Crystal  Case  Functional  Remark  Result
H-passivated Si(001)-(2×1)  reaction SiCl4(g) + H* → SiCl3* + HCl(g) (exchange with a surface group; the two bonds swap partners) at a surface Si atom, surface supercell of 2.36 nm²  transition-state theory on ωB97M-V//r2SCAN+rVV10 with a CCSD(T) cluster correction  not checked against measurements; another reaction may be faster  log10[k(800 °C)/s⁻¹], starting from the adsorbed state 2.7; log10[k(1000 °C)/s⁻¹], starting from the adsorbed state 4.3
H-terminated Ge(111) (one H per surface Ge atom)  etch step (*Ge)SiH2Cl + HF(g) + H2O(g) → *GeH + H2O(g) + SiH2ClF(g) (HF breaking the last Si-Ge back bond, with H2O as the proton's relay), in-plane cell area of 1.25 nm²  transition-state theory on HSE06-D3(BJ)//r2SCAN+rVV10 with a ωB97M-V cluster correction  r2SCAN+rVV10 missed its lab check on barriers  log base 10 of the per-second reaction rate constant of the adsorbed species at 25 °C -6.9; log base 10 of the per-second reaction rate constant of the adsorbed species at 250 °C 0.0; log base 10 of the per-second reaction rate constant of the adsorbed species at 600 °C 3.6
SiO2(101) (α-cristobalite, 4.9 single silanols/nm²)  reaction Ga-O-H* + SiMe3(NMe2) → Ga-O-SiMe3* + HNMe2 (next cycle's ligand exchange; following O-H* + GaMe3 → O-GaMe2* + CH4 and then O-GaMe2* + H2O → O-GaMe(OH)* + CH4 and then O-GaMe(OH)* + H2O → O-Ga(OH)2* + CH4; the grafted Ga is bonded to one O and one OH of the surface), simulation cell of area 1.63 nm²  transition-state theory on HSE06-D3(BJ)//r2SCAN+rVV10  r2SCAN+rVV10 missed its lab check on barriers; a higher saddle may lie on the way; the barrier may be largely the molecule's release from another site; the starting surface has a lower form  base-10 log of the elementary-step rate constant, in s⁻¹, from the adsorbed initial state at 100 °C -6.1; base-10 log of the elementary-step rate constant, in s⁻¹, from the adsorbed initial state at 200 °C -2.4; base-10 log of the elementary-step rate constant, in s⁻¹, from the adsorbed initial state at 300 °C 0.1; base-10 log of the elementary-step rate constant, in s⁻¹, from the adsorbed initial state at 400 °C 1.8
NH2/OH/NH-terminated a-Si2N2O (1.7, 3.4 and 3.4 groups/nm², respectively)  etch step (*N)(*O)2Si(NH2) + HF(g) + H2O(g) → (*N)(*O)SiF(NH2) + *OH + H2O(g) (HF breaking the Si-O back bond, with H2O as the proton's relay), Si site with initial bond lengths Si-O 1.63, 1.64 Å and Si-N 1.71, 1.72 Å, breaking the 1.63 Å bond, 1.18 nm² cell  transition-state theory on HSE06-D3(BJ)//r2SCAN+rVV10  r2SCAN+rVV10 missed its lab check on barriers; a higher saddle may lie on the way; a lower path may exist; its edge-sharing tetrahedra may be unusually reactive; one patch of a glass that a learned potential made; one site of one small amorphous model; the products lie above the transition state; the surface is metastable, as it has a lower form  log base 10 of the per-second reaction rate constant of the adsorbed species at 25 °C -8.3; log base 10 of the per-second reaction rate constant of the adsorbed species at 250 °C 0.4; log base 10 of the per-second reaction rate constant of the adsorbed species at 600 °C 5.0
unpassivated Cu(110) surface  reaction WCl5 → WCl4* + Cl* (dissociative adsorption), surface supercell of 1.08 nm²  transition-state theory on RPBE//r2SCAN+rVV10  r2SCAN+rVV10 missed its lab check on barriers  log10[k(100 °C)/s⁻¹], starting from the adsorbed state 10.2; log10[k(200 °C)/s⁻¹], starting from the adsorbed state 10.7; log10[k(300 °C)/s⁻¹], starting from the adsorbed state 11.1; log10[k(400 °C)/s⁻¹], starting from the adsorbed state 11.3
hydroxylated bixbyite In2O3(111), OH_br density = 3.4 nm⁻² (br = bridging)  reaction OH* + tBuOH → OtBu* + H2O (surface group's replacement), surface supercell of 1.78 nm²  transition-state theory on RPBE//r2SCAN+rVV10  not checked against measurements; the barrier may be largely the molecule's release from another site; the product isn't quite the equation's; the products lie above the transition state  log10[k(100 °C)/s⁻¹], starting from the adsorbed state 8.3; log10[k(200 °C)/s⁻¹], starting from the adsorbed state 9.2; log10[k(300 °C)/s⁻¹], starting from the adsorbed state 9.9
hydroxyl-covered β-Ga2O3(010) surface bearing 5.8 terminal and 5.8 bridging OH groups nm⁻²  reaction OH* + tBuOH → OtBu* + H2O (surface group's replacement), surface supercell of 1.37 nm²  transition-state theory on r2SCAN+rVV10  not checked against measurements; the barrier may be largely the molecule's release from another site; the products lie above the transition state  log10[k(100 °C)/s⁻¹], starting from the adsorbed state 1.6; log10[k(200 °C)/s⁻¹], starting from the adsorbed state 4.0; log10[k(300 °C)/s⁻¹], starting from the adsorbed state 5.5; log10[k(400 °C)/s⁻¹], starting from the adsorbed state 6.5
hydroxylated α-Al2O3(0001) (15.3 bridging OH nm⁻²)  reaction O-H* + O-B(OH)2* → (O)2B(OH)* + H2O (condensation; following O-H* + BCl3 → O-BCl2* + HCl and then O-BCl2* + H2O → O-BCl(OH)* + HCl and then O-BCl(OH)* + H2O → O-B(OH)2* + HCl; the grafted B is bonded to one O of the surface), simulation cell of area 1.37 nm²  transition-state theory on RPBE//r2SCAN+rVV10  not checked against measurements  barrier-crossing rate constant at 100 °C expressed as log10(k/s⁻¹) -9.2; barrier-crossing rate constant at 200 °C expressed as log10(k/s⁻¹) -4.6; barrier-crossing rate constant at 300 °C expressed as log10(k/s⁻¹) -1.6; barrier-crossing rate constant at 400 °C expressed as log10(k/s⁻¹) 0.5